{"formula": "the gas-phase oxidative addition IrH(CO)3 + H2O → IrH2(OH)(CO)3", "xc": "r²SCAN-D4//ωB97X-D3(BJ)", "remark": "the same calculation in ωB97M-V missed its lab check on activation energies", "activation enthalpy at 298 K relative to the separated reactants on the singlet surface [kJ mol⁻¹]": 116.2}
{"formula": "bare rutile SnO2(110)", "case": "ordered monolayer of the thiol C4H10S (R-SH → RS* + H*, R = butyl, H* on a surface anion), coverage 2.33 molecules nm⁻², 1 per surface cell", "xc": "BEEF-vdW on rev-vdW-DF2 geometries", "remark": "this kind of calculation missed its lab check; sensitive to the slab's thickness; such changes were mostly too negative", "change in work function after coating, taken as the vacuum-level step with band bending neglected [eV]": -1.26}
{"formula": "bare (100) face of Si with tilted dimers in p(2×2) periodicity", "case": "one impact of a neutral 25 eV Ar atom, incidence: normal, aim offset: 0.1 Å from the highest Si, impact parameters: 0.10 Å (Si, top) and 1.82 Å (Si, 1.4 Å below top), slab: 0 K, frame: max. force on projectile", "xc": "r²SCAN+rVV10 on r²SCAN geometries", "remark": "not checked against measurements; one trajectory, not a mean", "PE vs. resting slab + distant projectile [eV]": 9.63}
{"formula": "AsIn", "sg": "F-43m", "case": "germanium replacing indium at the intrinsic stacking fault on the (111) plane, net charge +1, measured from its energy in the bulk on whichever side of the polar fault is lower in energy", "xc": "PBEsol on rescaled r²SCAN geometries (VASP)", "remark": "not checked against measurements; uncertain by about 0.005 eV from the potential step across the fault", "E_site at d = 0.4 Å from the fault center (cation-face side, hexagonal layer) [eV]": 0.027, "relative energy of the site in a hexagonally stacked layer 3.1 Å from the fault centre towards the anion-terminated face [eV]": 0.045, "segregation energy in a cubic-stacked layer 4.0 Å from the fault centre towards the cation face [eV]": 0.001}
{"formula": "chlorinated monoclinic HfO2(-111), with 2.3 terminal Cl and 6.9 bridging Cl per nm²", "case": "etch step *HfCl2 + *O + HF(g) + H2O(g) → *HfCl2-F + *O-H + H2O(g) (HF splitting its H-F bond over HfCl2 and O, with H2O as the proton's relay), at a site where one Hf atom starts bonded to O at 1.98, O at 2.03, O at 2.06, O at 2.17, O at 2.31, Cl at 2.42, Cl at 2.73 Å, 1.31 nm² cell", "xc": "r²SCAN+rVV10", "remark": "includes the strain of a crowded layer", "q_TS(Hf) of the reacting atom (Bader) [e]": 2.71, "q_TS(F) of the reacting atom (Bader) [e]": -0.75}
{"formula": "Re on W's site beside O on Se's site in free-standing monolayer 2H-WSe2", "xc": "HSE", "remark": "a hybrid suits the metal reservoir poorly; not checked against measurements", "formation energy when neutral (from hcp Re, O2 gas, bcc W and solid Se) [eV]": 0.27}
{"formula": "the reaction MoOI* → MoI* + O* on Si-terminated hexagonal MoSi2(10-11)", "xc": "r²SCAN+rVV10//rev-vdW-DF2", "remark": "the same calculation in rev-vdW-DF2 missed its lab check", "E_TS − E_IS, with the adsorbed reactant as initial state [eV]": 0.39}
{"formula": "clean W(110)", "case": "reaction Hf(NEtMe)4 → Hf(NEtMe)3* + NEtMe* (Hf(NEtMe)4 = tetrakis(ethylmethylamido)hafnium) at a full inhibitor layer of butylphosphonic acid (bound by BuPO3H2 → PC4H10O3* + ½ H2; 5.4 per nm²), supercell area 1.48 nm², p_gas = 10 Pa", "xc": "transition-state theory on optB88-vdW//r²SCAN+rVV10", "remark": "not checked against measurements; a surface atom is drawn up, over an unknown barrier; from a constrained structure, not a true saddle; its electronic state is in doubt; the final products' energy is unknown; the inhibitors move aside, over an unknown barrier; the top may be a constrained point on the way into the layer; with estimated vibrations", "log₁₀ of the net reaction rate per surface site (s⁻¹) at 150 °C, side reactions ignored": -106.6, "log₁₀ of the net reaction rate per surface site (s⁻¹) at 250 °C, side reactions ignored": -87.6, "log₁₀ of the net reaction rate per surface site (s⁻¹) at 350 °C, side reactions ignored": -74.7}
{"formula": "gaseous ZrCl3I", "case": "name: trichloroiodozirconium", "xc": "PBE0-D3(BJ)//ωB97X-D3(BJ)", "remark": "not checked against measurements; probably a little low, as the bonds to iodine come out too short", "vertical electron affinity (VEA) [eV]": 1.29, "anion vertical detachment energy [eV]": 2.18}
{"formula": "ISe8Ta2", "sg": "I422", "xc": "r²SCAN", "remark": "without dispersion, so weakly bound layers or chains may lie too far apart", "unit-cell parameter a [Å]": 9.733, "c [Å]": 12.913, "measured": "a = 9.532, c = 12.761 Å"}
{"formula": "amorphous phase of In-Ga-Zn-O with 2:3:1 cation stoichiometry", "case": "O atom (neighbours Ga at 1.86 Å (which has 4 O), Ga at 1.91 Å (4 O), Ga at 1.94 Å (3 O); 2.65 Å from the defect) at an O vacancy (charge +1; the missing O was bonded to 2 In and 1 Ga; nearest metals Ga at 1.8 Å, In at 2.5 Å, In at 2.5 Å, Zn at 2.9 Å and Ga at 3.0 Å)", "xc": "r²SCAN", "remark": "not checked against measurements; a learned potential made the glass; it may ionize in a larger cell; this form is never the stable one in HSE06", "isotropic hyperfine interaction constant of the ¹⁷O nucleus [MHz]": -77.9, "¹⁷O hyperfine coupling A_xx (smallest-magnitude principal value) [MHz]": -69.7, "¹⁷O hyperfine principal value (intermediate in magnitude) [MHz]": -69.9, "¹⁷O HFC tensor principal value of greatest magnitude [MHz]": -93.9}
{"formula": "monoclinic O2Zr", "sg": "P21/c", "case": "H_i–Si_Zr complex, charge state +1, C1 symmetry", "xc": "RPBE at r²SCAN's lattice", "length of the defect's H-O bond [Å]": 0.994, "d(H···O) from the defect H to the closest acceptor it faces [Å]": 1.691, "average distance between the defect Si atom and 4 neighboring O atoms [Å]": 1.666}
{"formula": "pristine TiN(100)", "case": "tricarbonyl(2,3-dimethylbutadiene)ruthenium adsorbed on a full inhibitor layer of butylphosphonic acid (bound by BuPO3H2 → PC4H10O3* + ½ H2; 5.6 per nm²), supercell area 1.78 nm², p_gas = 10 Pa", "xc": "transition-state theory on rev-vdW-DF2//r²SCAN+rVV10", "remark": "not checked against measurements; with estimated vibrations", "common logarithm of the fraction of sites occupied by the intact molecule at equilibrium at 250 °C, disregarding reactions": -11.6}
{"formula": "anatase cell of 8 TiO2 units in which magnesium replaces 1 of the titanium atoms and fluorine replaces 2 of the oxygen atoms", "case": "most favorable arrangement found, no external stress", "xc": "GGA-PBEsol", "remark": "the same calculation in r2SCAN+rVV10 missed its lab check; these methods wrongly put other TiO2 phases below rutile", "relative phase energy E − E(rutile) [meV per formula unit]": -2.7}
{"formula": "a-InGaZnO4 (cooling rate 270 K/ps)", "case": "O atom (bonded to 1 In, 1 Ga and 2 Zn; 3.30 Å from the defect) at interstitial H (charge -1; as H on metal; nearest metals Ga at 1.7 Å, Zn at 1.8 Å, Zn at 2.6 Å, In at 3.0 Å and Ga at 3.1 Å)", "xc": "LAK on r²SCAN geometries", "remark": "such values missed their lab check; a learned potential made the glass; usually not the lowest form at this charge", "¹⁷O QCC (C_Q) [MHz]": -1.94}
{"formula": "α-Al2O3", "sg": "R-3c", "case": "V_Al–N_O complex, charge +4, C1 symmetry, local vibrational mode: the 2nd highest of 3, mainly a stretch of O-N", "xc": "r²SCAN", "fractional contribution of the defect's nitrogen atom to the kinetic energy of the mode": 0.65, "fractional contribution to the kinetic energy of the mode from one oxygen atom located 1.28 Å from the defect nitrogen": 0.23, "fractional contribution to the kinetic energy of the mode from one oxygen atom located 1.20 Å from the defect nitrogen": 0.06, "fractional contribution to the kinetic energy of the mode from one oxygen atom located 1.33 Å from the defect nitrogen": 0.02, "vibration angle of the defect's N atom with respect to the c-axis [deg]": 39}
{"formula": "gas-phase dissociation ZnEt(SH) → ZnEt + SH", "xc": "B2GP-PLYP-D3(BJ)//ωB97X-D3(BJ)", "remark": "not checked against measurements", "bond dissociation energy (BDE) at 0 K [eV]": 3.60}
{"formula": "aqueous cleavage of the Si-O bond of SiF3-OPO(OH)2 (a cluster model of phosphosilicate glass) by F⁻", "case": "with 3 extra explicit water molecules and 1 M etchant, via an associative route", "xc": "ωB97M-V/SMD//B3LYP-D4", "remark": "this method missed its lab check; no saddle was found, so a constrained structure stands in for it", "Gibbs energy of activation Δ‡G for TS1 measured from the isolated reactants (formation of the Si-O bond, 25 °C) [kJ mol⁻¹]": -23.8}
{"formula": "the Σ31 (651)[-111] symmetric tilt grain boundary in bcc Mo", "xc": "RPBE", "remark": "not checked against measurements", "ideal work of separation [J m⁻²]": 3.93}
{"formula": "bare Ru(0001)", "case": "reaction [C2H5O]* + HfCl4 → Cl* + [C2H5O]HfCl3* at a full inhibitor layer of ethanol (bound by EtOH → C2H5O* + ½ H2; 5.7 per nm²), less one molecule per cell,, 1.57 nm² cell", "xc": "rev-vdW-DF2//r²SCAN+rVV10", "remark": "not checked against measurements; the separated products may be too high", "reaction energy from the separated reactants to the separated products [eV]": -0.86}
{"formula": "interstitial F in amorphous Ga2O3", "case": "at a site where it rests at charge -1 as a fluoride ion, with F bonded to Ga at 2.07 Å, Ga at 2.18 Å, Fermi level at the conduction band minimum, against ½F2", "xc": "HSE", "remark": "a learned potential made the glass; not checked against measurements; one site in one model", "formation energy at charge -1 [eV]": -3.50}
{"formula": "gas-phase dissociative ionization e⁻ + MoO2(NEtMe) → MoO(NEtMe)⁺ + O + 2 e⁻", "xc": "r²SCAN-D4//ωB97X-D3(BJ)", "remark": "not checked against measurements", "E_th (thermochemical, 0 K) [eV]": 13.99}
{"formula": "reaction in which aqueous H2O2 oxidizes the germanium–germanium bond of the GeH(GeH3)(SiH3)-GeH3 cluster model for SiGe", "case": "3 additional explicit water molecules, 1 M etchant, single-step oxidation", "xc": "ωB97M-V/SMD//B3LYP-D4", "remark": "this method missed its lab check; probably too high, as this functional overestimates saddles with a long O-O bond", "Gibbs energy of the transition state relative to the separated reactants (2 Ge-O bonds form, Ge-Ge breaks, O-O breaks and H transfer, 25 °C) [kJ/mol]": 183.0}
{"formula": "metathesis reaction IrF6 + SiH(CH3)3 → IrHF5 + SiF(CH3)3 in the gas phase", "xc": "ωB97M-V//ωB97X-D3(BJ)", "remark": "not checked against measurements; strong spin-orbit coupling is left out", "ΔH of reaction at 298 K [kJ mol⁻¹]": -172.0, "ΔG_r at 1 bar and 100 °C [kJ mol⁻¹]": -184.1, "ΔG_r at 1 bar and 200 °C [kJ mol⁻¹]": -186.9, "ΔG_r at 1 bar and 300 °C [kJ mol⁻¹]": -189.7, "ΔG_r at 1 bar and 400 °C [kJ mol⁻¹]": -192.4}